At the harmonic transition-state theory on rev-vdW-DF2 level, the reaction MoOBr* → MoO* + Br* on Mo(111) (remark: this method missed its lab check on barriers) shows a log10 k_fwd (s⁻¹) at 200 °C of 9.1, a log10 k_fwd (s⁻¹) at 300 °C of 9.8, a log10 k_fwd (s⁻¹) at 400 °C of 10.3 and a log10 kb (s⁻¹ per site, unit coverages) at 300 °C of 8.7.

At the harmonic transition-state theory on rev-vdW-DF2 level, the surface step CCHCH₂CCCH₂CH₂CHO* + O* → CCHCH₂CCCH₂CH₂CO* + OH* on the (0001) face of ruthenium (remark: this method missed its lab check on barriers; a lower path, on which other bonds change too, may exist) shows a log10 of the forward rate constant in site⁻¹ s⁻¹ at 200 °C and unit coverages of -3.1, a log10 of the forward rate constant in site⁻¹ s⁻¹ at 300 °C and unit coverages of -0.2, a log10 of the forward rate constant in site⁻¹ s⁻¹ at 400 °C and unit coverages of 1.8 and a log10 kb (s⁻¹ per site, unit coverages) at 300 °C of 1.0.

According to harmonic transition-state theory on optB88-vdW//rev-vdW-DF2, CH_ads + O_ads → OH_ads + C_ads on the (110) surface of tungsten (remark: the same calculation in rev-vdW-DF2 missed its lab check on barriers) has a log10 of the forward rate constant in site⁻¹ s⁻¹ at 200 °C and unit coverages of -10.6, a log10 of the forward rate constant in site⁻¹ s⁻¹ at 300 °C and unit coverages of -6.4, a log10 of the forward rate constant in site⁻¹ s⁻¹ at 400 °C and unit coverages of -3.5 and a log10 kb (s⁻¹ per site, unit coverages) at 300 °C of 6.4.

At the harmonic transition-state theory on r²SCAN+rVV10//rev-vdW-DF2 level, the step TiI₂* + H* → TiI* + HI* on the Al-terminated γ-TiAl(110) surface (remark: the same calculation in rev-vdW-DF2 missed its lab check on barriers; the energy of spin polarization is rev-vdW-DF2's; only an estimate, as no saddle converged; the slab's lower magnetic state isn't used) shows a log10 of the forward rate constant in site⁻¹ s⁻¹ at 200 °C and unit coverages of -13.6, a log10 of the forward rate constant in site⁻¹ s⁻¹ at 300 °C and unit coverages of -8.6, a log10 of the forward rate constant in site⁻¹ s⁻¹ at 400 °C and unit coverages of -5.2 and a log10 kb (s⁻¹ per site, unit coverages) at 300 °C of 13.1.

At the harmonic transition-state theory on r²SCAN+rVV10//rev-vdW-DF2 level, NH₂NH* dissociation to NH₂N* + H* at the (111) surface of nickel (remark: the same calculation in rev-vdW-DF2 missed its lab check on barriers) shows a log10 k_fwd (s⁻¹) at 200 °C of 1.9, a log10 k_fwd (s⁻¹) at 300 °C of 4.1, a log10 k_fwd (s⁻¹) at 400 °C of 5.6 and a log10 kb (s⁻¹ per site, unit coverages) at 300 °C of 2.2.

According to harmonic transition-state theory on optB88-vdW//rev-vdW-DF2, the reaction Rh(cod)(Cp)* → Rh(cyclo[CH2CH2CHCHCH2CHCHCH])(Cp)* + H* on Rh(111) precovered with 7.6 O per nm² (1.57 nm² cell, cod: 1,5-cyclooctadiene) (remark: the same calculation in rev-vdW-DF2 missed its lab check on clean surfaces' barriers; the layer rearranges into a higher form than its reference, and a lower one may exist; the search may have missed a lower arrangement of the layer; may be too fast, as any rise to the separated fragments isn't counted) has a log10 k_fwd (s⁻¹) at 200 °C of 6.6, a log10 k_fwd (s⁻¹) at 300 °C of 7.8 and a log10 k_fwd (s⁻¹) at 400 °C of 8.7.

At the harmonic transition-state theory on optB88-vdW//rev-vdW-DF2 level, the reaction Ir(acac)3* + O* → Ir(acac)2* + CH3C(O)2CHC(CH3)O* on Ir(111) precovered with 5.0 O per nm² (1.61 nm² cell, acac: acetylacetonate) (remark: the same calculation in rev-vdW-DF2 missed its lab check on clean surfaces' barriers; the barrier may be too low, as DFT didn't follow the whole path; the path may rise further; only an estimate, as no saddle converged; may be too fast, as any rise to the separated fragments isn't counted) shows a log10 of the forward rate constant in site⁻¹ s⁻¹ at 200 °C and unit coverages of -14.0, a log10 of the forward rate constant in site⁻¹ s⁻¹ at 300 °C and unit coverages of -9.2 and a log10 of the forward rate constant in site⁻¹ s⁻¹ at 400 °C and unit coverages of -5.9.

At the harmonic transition-state theory on rev-vdW-DF2 level, the surface dissociation step CH₂C(N)NH* + * → CH₂C(N)N* + H* on Ni/Si-terminated NiSi(111) (remark: this method missed its lab check on barriers; the surface itself rearranges) shows a log10 k_fwd (s⁻¹) at 200 °C of -0.7, a log10 k_fwd (s⁻¹) at 300 °C of 1.8, a log10 k_fwd (s⁻¹) at 400 °C of 3.5 and a log10 kb (s⁻¹ per site, unit coverages) at 300 °C of 1.2.

At the harmonic transition-state theory on r²SCAN+rVV10//rev-vdW-DF2 level, the reaction ScCp2Cl* → ScCp2* + Cl* on Al/Sc-terminated Al3Sc(111) (remark: the same calculation in rev-vdW-DF2 missed its lab check on barriers) shows a log10 k_fwd (s⁻¹) at 200 °C of 9.9, a log10 k_fwd (s⁻¹) at 300 °C of 10.4, a log10 k_fwd (s⁻¹) at 400 °C of 10.7, a log10 kb (s⁻¹ per site, unit coverages) at 300 °C of 10.3 and a reactive sticking coefficient at 300 °C (log10) of 0.0.

According to harmonic transition-state theory on r²SCAN+rVV10//rev-vdW-DF2, the reaction cyclo[CH2CH2CHCHCH]* → CpH* + H* on Al-terminated θ-CuAl2(001) (remark: the same calculation in rev-vdW-DF2 missed its lab check on barriers) has a log10 k_fwd (s⁻¹) at 200 °C of 2.5, a log10 k_fwd (s⁻¹) at 300 °C of 4.3, a log10 k_fwd (s⁻¹) at 400 °C of 5.6 and a log10 kb (s⁻¹ per site, unit coverages) at 300 °C of 6.3.

According to harmonic transition-state theory on RPBE//rev-vdW-DF2, Si₂H₆* + Br* → SiH₃SiH₂* + HBr* on the Si-terminated C49-TiSi₂(021) surface (lattice parameters a < c < b) (remark: probably too high; only an estimate, as no saddle converged) has a log10 of the forward rate constant in site⁻¹ s⁻¹ at 200 °C and unit coverages of 7.4, a log10 of the forward rate constant in site⁻¹ s⁻¹ at 300 °C and unit coverages of 8.3, a log10 of the forward rate constant in site⁻¹ s⁻¹ at 400 °C and unit coverages of 9.0 and a log10 kb (s⁻¹ per site, unit coverages) at 300 °C of 13.1.

At the harmonic transition-state theory on rev-vdW-DF2 level, the surface dissociation step AlClF₂* + * → AlF₂* + Cl* on Al/Ni-terminated NiAl(110) (remark: this method missed its lab check on barriers; the saddle has no imaginary mode on a rigid slab) shows a log10 k_fwd (s⁻¹) at 200 °C of 7.4, a log10 k_fwd (s⁻¹) at 300 °C of 8.4, a log10 k_fwd (s⁻¹) at 400 °C of 9.1, a log10 kb (s⁻¹ per site, unit coverages) at 300 °C of 11.4 and a reactive sticking coefficient at 300 °C (log10) of 0.0.